Computed values

| formula | space group | case | measured | theory | result |
|---|---|---|---|---|---|
| ordered Hf0.25Zr0.5Ti0.25O2 | #6 | - | - | GGA-PBE | lattice parameter along the a axis 5.592 Å; length of lattice vector b 3.354 Å; lattice parameter c 6.481 Å |
| NaAgSn | #194 | aluminum replacing tin, substituted fraction x = 1/12 | - | GGA-PBE | lattice parameter along the a axis 4.978 Å; lattice parameter c 6.364 Å; average distance from the impurity site to the 11 nearest atoms 3.086 Å; ΔV_atom/V_atom -1.276 % |
| ZrO2 | #137 | hydrogen replacing oxygen, substituted fraction x = 1/16 | - | GGA-PBEsol | lattice parameter along the a axis 3.586 Å; lattice parameter c 5.138 Å; average distance from the impurity site to the 2 nearest atoms 2.027 Å; ΔV_atom/V_atom -0.744 % |
| ordered Sn0.25Ge0.75 | #156 | - | - | GGA-PBEsol | lattice parameter along the a axis 4.154 Å; lattice parameter c 6.873 Å; density ρ 5.442 g cm⁻³; ⟨d_NN⟩ 2.511 Å; smallest separation between two non-hydrogen atoms 2.468 Å |
| Ga5PSb4 | R3m | - | - | GGA-PBE | lattice parameter along the a axis 4.303 Å; lattice parameter c 52.66 Å |
| ScGeBiTe4 | #160 | titanium replacing scandium, substituted fraction x = 1/4 | - | r2SCAN+rVV10 | lattice parameter along the a axis 4.223 Å; lattice parameter c 41.25 Å; average distance from the impurity site to the 6 nearest atoms 2.890 Å; ΔV_atom/V_atom -1.039 % |
| Si3GeSn2 | #156 | - | - | GGA-PBEsol | lattice parameter along the a axis 4.136 Å; lattice parameter c 10.13 Å; density ρ 4.361 g cm⁻³; ⟨d_NN⟩ 2.475 Å; Si–neighbour distance averaged over the 4 closest atoms 2.509 Å |
| WC | Immm | O substituting for C, under -1.5% of biaxial strain in the (110) plane, 1 in 16 | - | GGA-PBEsol | lattice parameter along the a axis 3.026 Å; length of lattice vector b 3.155 Å; lattice parameter c 4.280 Å; average distance from the impurity site to the 6 nearest atoms 2.367 Å; ΔV_atom/V_atom 1.305 % |
| In3NAsSb | #156 | selenium replacing arsenic, substituted fraction x = 1/4 | - | GGA-PBE | lattice parameter along the a axis 4.184 Å; lattice parameter c 10.73 Å; average distance from the impurity site to the 4 nearest atoms 2.745 Å; ΔV_atom/V_atom 1.351 % |
| HfS2 | #186 | - | HfS2 (hexagonal, P-3m1): density = 6.03 g/cm³ (theoretical density) | PBE+D3(BJ) | lattice parameter along the a axis 3.609 Å; lattice parameter c 11.64 Å; density ρ 6.139 g cm⁻³; ⟨d_NN⟩ 2.542 Å; mean interlayer d-spacing 5.819 Å |
| CoNiAs2 | P-3m1 | - | - | GGA-PBE | lattice parameter along the a axis 3.608 Å; lattice parameter c 5.015 Å; density ρ 7.856 g cm⁻³; ⟨d_NN⟩ 2.419 Å; min. internuclear distance 2.406 Å |
| ordered InAs0.5Sb0.5 | #115 | - | - | GGA-PBE | lattice parameter along the a axis 4.532 Å; lattice parameter c 6.424 Å; density ρ 5.367 g cm⁻³; ⟨d_NN⟩ 2.748 Å; In–neighbour distance averaged over the 4 closest atoms 2.779 Å |
| ordered BaHf0.5Zr0.5O3 | #123 | potassium replacing barium, doped with 25% potassium | - | GGA-PBEsol | lattice parameter along the a axis 5.896 Å; lattice parameter c 4.169 Å; average distance from the impurity site to the 12 nearest atoms 2.986 Å; ΔV_atom/V_atom -0.255 % |
| Pt3SSe5 | #8 | - | - | PBE+D3(BJ) | lattice parameter along the a axis 11.57 Å; length of lattice vector b 3.739 Å; lattice parameter c 8.076 Å; density ρ 9.632 g cm⁻³; ⟨d_NN⟩ 2.486 Å; cell angle beta (conventional cell) 92.70 degrees |
| elpasolite Rb2KCrF6 | - | indium replacing chromium, substituted fraction x = 1/4 | - | GGA-PBE | lattice parameter along the a axis 9.062 Å; average distance from the impurity site to the 6 nearest atoms 2.087 Å; ΔV_atom/V_atom 3.166 % |
| PbSnS3 | #160 | ε_biaxial = +0.8%, strain plane (0001) in the ordered-cell basis | - | rev-vdW-DF2 | lattice parameter along the a axis 3.858 Å; lattice parameter c 28.44 Å |
| Ta2NbP3 | #5 | - | - | r²SCAN | lattice parameter along the a axis 3.320 Å; length of lattice vector b 17.27 Å; lattice parameter c 3.319 Å |
| ordered Si0.5Ge0.5 | #156 | indium replacing silicon (site 2 of 4), substituted fraction x = 1/16 | - | GGA-PBE | lattice parameter along the a axis 3.969 Å; lattice parameter c 13.08 Å; average distance from the impurity site to the 4 nearest atoms 2.569 Å; ΔV_atom/V_atom 1.976 % |
| VTiCN | #160 | oxygen replacing nitrogen, doped with 14.3% oxygen | - | GGA-PBEsol | lattice parameter along the a axis 2.949 Å; lattice parameter c 14.53 Å; average distance from the impurity site to the 6 nearest atoms 2.182 Å; ΔV_atom/V_atom 0.503 % |
| Ta2O5 | #59 | - | Ta2O5 (phase not stated): density = 8.2 g/cm³ (printed as specific gravity) | GGA-PBEsol | lattice parameter along the a axis 3.838 Å; length of lattice vector b 12.99 Å; lattice parameter c 3.869 Å; density ρ 7.606 g cm⁻³; ⟨d_NN⟩ 1.914 Å; Ta–neighbour distance averaged over the 6 closest atoms 1.989 Å |
| Mo | #229 | iron substitutional, doped with 6.25% iron | - | GGA-PBE | lattice parameter along the a axis 3.147 Å; average distance from the impurity site to the 8 nearest atoms 2.719 Å; ΔV_atom/V_atom -1.488 % |
| Ba2ZrNbO6 | #123 | - | - | GGA-PBEsol | lattice parameter along the a axis 4.125 Å; lattice parameter c 8.266 Å |
| GeSi5 | P-3m1 | Al substituting for Ge, 1 in 8 | - | GGA-PBE | lattice parameter along the a axis 3.907 Å; lattice parameter c 19.14 Å; average distance from the impurity site to the 4 nearest atoms 2.433 Å; ΔV_atom/V_atom 0.270 % |
| K3Mo2O7I | P63/mmc | Nb substituting for Mo, 1 in 4 | - | GGA-PBEsol | lattice parameter along the a axis 6.156 Å; lattice parameter c 15.52 Å; average distance from the impurity site to the 4 nearest atoms 1.863 Å; ΔV_atom/V_atom 0.822 % |